Calculated properties

1. In-Ga-Zn oxide (amorphous, 4:1:1 metal atomic ratio), O atom (neighbours In at 2.10 Å (which has 6 O), In at 2.13 Å (6 O), In at 2.18 Å (5 O), In at 2.39 Å (4 O); 3.07 Å from the defect) at an O vacancy (charge 0; the missing O was bonded to 4 In; nearest metals In at 1.9 Å, In at 2.2 Å, In at 2.3 Å, In at 2.7 Å and In at 3.9 Å): HSE06 on r2SCAN geometries (remark: such values missed their lab check; a learned potential made the glass) ¹⁷O C_Q 3.08 MHz, quadrupole asymmetry parameter η 0.69
2. amorphous Ga-Zn oxide (Ga:Zn = 5:1), O atom (bonded to 2 Ga and 1 Zn at 1.82 to 2.26 Å), defect-free, quenched sample 5: r2SCAN with semicore states (remark: such values missed their lab check; a learned potential made the glass; the sign means little, as η is near 1) ¹⁷O C_Q 3.09 MHz
3. amorphous oxide of Ga and Zn in the atomic ratio 1:5, O atom (bonded to 4 Zn; 3.10 Å from the defect) at an O vacancy (charge +2; the missing O was bonded to 4 Zn; nearest metals Zn at 2.3 Å, Zn at 2.4 Å, Zn at 2.6 Å, Zn at 3.3 Å and Zn at 3.4 Å): r2SCAN meta-GGA (remark: such values missed their lab check; a learned potential made the glass) ¹⁷O C_Q -1.29 MHz, quadrupole asymmetry parameter η 0.86
4. In-Ga-Zn oxide (amorphous, 1:3:2 metal atomic ratio), O atom (bonded to 3 Ga and 1 Zn; to 1 Ga and 3 Zn without the defect; 2.30 Å from the defect) at an O vacancy with one H 3.6 Å away (charge -1; as H on metal; the missing O was bonded to 1 Ga and 3 Zn; the metals nearest to the vacant site are Zn at 1.2 Å, Ga at 1.6 Å, Zn at 2.4 Å, Ga at 3.0 Å and Ga at 3.5 Å): LAK on r2SCAN geometries (remark: such values missed their lab check; a learned potential made the glass; metals trap two of the electrons, and in HSE06 such forms are almost never as stable as charge +1) ¹⁷O C_Q 1.79 MHz
5. In-Ga-Zn oxide (amorphous, 1:2:1 metal atomic ratio), O atom (bonded to 2 Ga and 1 Zn; to 2 Ga and 2 Zn without the defect; 3.15 Å from the defect) at an O vacancy (charge +2; the missing O was bonded to 2 Ga and 1 Zn; nearest metals Ga at 2.5 Å, Zn at 2.7 Å, Ga at 2.7 Å, Ga at 2.9 Å and Ga at 3.1 Å): HSE06 on r2SCAN geometries (remark: such values missed their lab check; a learned potential made the glass) ¹⁷O C_Q 4.79 MHz
6. amorphous oxide of In and Ga in the atomic ratio 1:5, O atom (bonded to 3 Ga at 1.81 to 1.93 Å), defect-free quenched configuration #5: LAK on r2SCAN geometries (remark: such values missed their lab check; a learned potential made the glass) ¹⁷O C_Q 3.62 MHz
7. amorphous oxide of In and Zn in the atomic ratio 2:1, O atom (bonded to 3 In and 1 Zn; 3.95 Å from the defect) at an O vacancy (charge 0; the missing O was bonded to 3 In; nearest metals In at 1.6 Å, In at 2.0 Å, In at 2.1 Å, Zn at 3.6 Å and Zn at 3.6 Å): r2SCAN meta-GGA (remark: such values missed their lab check; a learned potential made the glass) ¹⁷O C_Q 5.35 MHz, quadrupole asymmetry parameter η 0.20
8. In-Ga-Zn oxide (amorphous, 2:1:1 metal atomic ratio), O atom (bonded to 2 In and 2 Zn; 3.19 Å from the defect) at interstitial H (charge +1; as a hydroxyl; nearest metals Zn at 2.5 Å, In at 2.5 Å, Ga at 2.7 Å, In at 2.7 Å and In at 2.9 Å): HSE06 on r2SCAN geometries (remark: such values missed their lab check; a learned potential made the glass; includes a lasting rearrangement of the glass) ¹⁷O C_Q 2.48 MHz
9. amorphous oxide of In and Zn in the atomic ratio 1:3, O atom (bonded to 4 Zn; 2.81 Å from the defect) at an O vacancy with one H 3.2 Å away (charge -1; as H on metal; the missing O was bonded to 4 Zn; the metals nearest to the vacant site are Zn at 1.5 Å, Zn at 1.6 Å, Zn at 2.0 Å, Zn at 2.7 Å and Zn at 3.2 Å): r2SCAN meta-GGA (remark: such values missed their lab check; a learned potential made the glass; it may ionize in a larger cell; metals trap two of the electrons, and in HSE06 such forms are almost never as stable as charge +1) ¹⁷O C_Q -0.91 MHz, quadrupole asymmetry parameter η 0.86
10. amorphous oxide of Ga and Zn in the atomic ratio 2:1, O atom (bonded to 2 Ga and 2 Zn; 3.64 Å from the defect) at interstitial H (charge -1; as a hydroxyl; nearest metals Ga at 2.5 Å, Zn at 2.5 Å, Ga at 2.5 Å, Ga at 2.7 Å and Ga at 2.8 Å): HSE06 on r2SCAN geometries (remark: such values missed their lab check; a learned potential made the glass; metals trap two of the electrons) ¹⁷O C_Q 2.67 MHz
11. amorphous oxide of Ga and Zn in the atomic ratio 1:1, O atom (bonded to 3 Ga and 1 Zn; to 3 Ga without the defect; 3.84 Å from the defect) at an O vacancy (charge +2; the missing O was bonded to 2 Ga and 1 Zn; nearest metals Ga at 2.0 Å, Ga at 2.1 Å, Zn at 2.1 Å, Ga at 2.2 Å and Ga at 3.2 Å): HSE06 on r2SCAN geometries (remark: such values missed their lab check; a learned potential made the glass; includes a lasting rearrangement of the glass) ¹⁷O C_Q 3.92 MHz
12. In-Ga-Zn oxide (amorphous, 3:2:1 metal atomic ratio), O atom (neighbours Ga at 1.91 Å (which has 4 O), In at 2.05 Å (5 O), In at 2.14 Å (5 O); 2.52 Å from the defect) at an O vacancy holding one H (charge -1; as H on metal; the missing O was bonded to 2 In, 1 Ga and 1 Zn; nearest metals Ga at 1.9 Å, Zn at 2.1 Å, In at 2.2 Å, In at 2.4 Å and In at 3.6 Å): HSE06 on r2SCAN geometries (remark: such values missed their lab check; a learned potential made the glass; it may ionize in a larger cell; metals trap two of the electrons, and in HSE06 such forms are almost never as stable as charge +1) ¹⁷O C_Q 3.68 MHz, quadrupole asymmetry parameter η 0.48